Simulation summary

Formula, Case, Method, Remark, Ligand uptake energy (negative = exothermic) [eV]
(110) facet of ZnF2, "reaction Zn* + CO(g) → Zn(CO)* at a top Zn atom (originally bonded to 5 F), 1.65 nm² slab cell", ωB97M-V//r2SCAN+rVV10, not checked against measurements, -0.56
clean TiO2(110) (rutile), "reaction Ti(CF3COO)2* + CF3COOH(g) → Ti(CF3COO)3* + H* (on O) at a top Ti atom (originally bonded to 5 O), 1.15 nm² slab cell", r2SCAN+rVV10, not checked against measurements; a state may be metastable; sensitive to the slab's thickness, -0.76
amorphous HfO2 with 6.7 F per nm², "reaction Hf* + F* + SiCl4(g) → HfCl* + SiFCl3(g) at a top Hf atom (originally bonded to 5 F and 1 O), 1.19 nm² cell", RPBE//r2SCAN+rVV10, "not checked against measurements; one patch of a glass that a learned potential made; the surface is metastable, as it has a lower form", 0.01
"fluorinated α-Al2O3(0001), with 10.2 F per nm²", "reaction Al(NH3)* + NH3(g) → Al(NH3)2* at a top Al atom (originally bonded to 3 F and 3 O), in a rebuilt form of the surface, 1.37 nm² cell", RPBE//r2SCAN+rVV10, "not checked against measurements; a state may be metastable; the starting site has a lower form; the surface has many rebuilt forms, and lower ones may exist", -0.45
fluorinated (10-10) facet of wurtzite-phase ZnO carrying 11.9 F per square nanometre, "reaction Zn(CF3COO)* + F* + CF3COOH(g) → Zn(CF3COO)2* + HF(g) at a top Zn atom (originally bonded to 4 F and 1 O), 1.34 nm² slab cell", HSE06-D3(BJ)//r2SCAN+rVV10, "not checked against measurements; the surface is metastable, as it has a lower form", -0.82
HfF4(100), "reaction HfCl2* + F* + HCl(g) → HfCl3* + HF(g) at a top Hf atom (originally bonded to 6 F), 1.52 nm² cell", rev-vdW-DF2//r2SCAN+rVV10, not checked against measurements; a state may be metastable, 0.59
(10-14) facet of MgCl2, "reaction Mg* + Cl* + HCOOH(g) → Mg(HCOO)* + HCl(g) at a top Mg atom (originally bonded to 5 Cl), 1.56 nm² slab cell", ωB97M-V//r2SCAN+rVV10, not checked against measurements, -0.17
YF3(010), "reaction YCl2* + F* + HCl(g) → YCl3* + HF(g) at a top Y atom (originally bonded to 8 F), 1.66 nm² cell", HSE06-D3(BJ)//r2SCAN+rVV10, not checked against measurements, 0.03
(100) facet of LiF, "reaction Li* + F* + Si(CH3)3(OCH3)(g) → Li(OCH3)* + SiF(CH3)3(g) at a top Li atom (originally bonded to 5 F), 1.18 nm² slab cell", rev-vdW-DF2//r2SCAN+rVV10, not checked against measurements, 0.51
(001) facet of CuCl2, "reaction Cu(dmae)* + Cl* + Hdmae(g) → Cu(dmae)2* + HCl(g) (dmae = 2-dimethylaminoethoxide) at a top Cu atom (originally bonded to 4 Cl), 1.67 nm² slab cell", r2SCAN+rVV10, not checked against measurements; a ligand is more a radical than an anion; a lower magnetic state may exist; a state may be metastable; its electronic state is in doubt, 0.71
α-AlF3(01-12) with one added AlF3 unit, "reaction Al* + PMe3(g) → Al(PMe3)* at the added Al atom (originally bonded to 5 F), 1.92 nm² cell", rev-vdW-DF2//r2SCAN+rVV10, not checked against measurements; a state may be metastable, -0.91
amorphous HfOF2, "reaction Hf(CH3)2* + F* + CH4(g) → Hf(CH3)3* + HF(g) at a top Hf atom (originally bonded to 6 F), 1.39 nm² slab cell", r2SCAN+rVV10, not checked against measurements; one site of one small amorphous model, 2.67